Benchmark for C14 SmOs2

Lattice constant c. In the lab it is 8.879 Å (C14). Calculations give 8.788 Å with GGA-PBEsol.

Net moment. Experiment gives 0.067 μB (saturation moment per atom, MgZn2 type, 0 K). Calculations give 1.712 μB/atom with GGA-PBEsol.

Lattice constant a. In the lab it is 5.336 Å (C14). Calculations give 5.294 Å with GGA-PBEsol.